Calculated properties

According to PBE+D4, a (11-20)-oriented surface of rhombohedral CdCaF4 (R-3m) (7.6 Å thick film) has a surface formation energy of 0.68 J m⁻².
According to GGA-PBEsol, a (110)-oriented surface of tetragonal ZnCuNiTi (P4mm) (6.5 Å thick film) (remark: doubtful: it includes the strain energy of another functional's geometry) has a surface formation energy of 1.66 J m⁻².
According to LDA, a (001)-oriented surface of orthorhombic Mo2WSi6 (C222) (6.5 Å thick film) has a surface formation energy of 2.33 J m⁻².
At the WC level, the (001) surface of Sc2InN3 (Immm) (19.2 Å film) (remark: doubtful: it includes the strain energy of another functional's geometry) shows a surface formation energy of 2.87 J m⁻².
According to r²SCAN, a (100)-oriented surface of monoclinic InSc2Y2N5 (C2/m) (14.3 Å thick film) (remark: doubtful: it includes the strain energy of another functional's geometry) has a surface formation energy of 3.28 J m⁻².
According to PET-OMat-S (machine-learned potential), a (10-10)-oriented surface of wurtzite ZnS (P63mc) (10.0 Å thick film) has a surface formation energy of 0.38 J m⁻².
At the GGA-PBEsol level, a (110)-oriented surface of half-Heusler CdLiAs (8.9 Å thick film) (remark: doubtful: it includes the strain energy of another functional's geometry) shows a surface formation energy of 0.64 J m⁻².
According to GGA-PBE, a (11-20)-oriented surface of hexagonal FeCo (P-6m2) (8.7 Å thick film) has a surface formation energy of 1.95 J m⁻².
At the WC level, a (001)-oriented surface of cuprostibite (Cu2Sb) (18.5 Å thick film) (remark: doubtful: it includes the strain energy of another functional's geometry) shows a surface formation energy of 0.63 J m⁻².
At the GGA-PBEsol level, a (010)-oriented surface of orthorhombic Si2C (C2221) (11.0 Å thick film) (remark: doubtful: it includes the strain energy of another functional's geometry) shows a surface formation energy of 1.61 J m⁻².
At the GGA-PBE level, a (100)-oriented surface of tetragonal IrO2 (P42/mnm) (4.5 Å thick film) (remark: doubtful: it includes the strain energy of another functional's geometry) shows a surface formation energy of 1.89 J m⁻².
At the MACE-MPA-0 (machine-learned potential) level, a (10-10)-oriented surface of hexagonal PdCo (P63/mmc) (4.6 Å thick film) shows a surface formation energy of 1.50 J m⁻².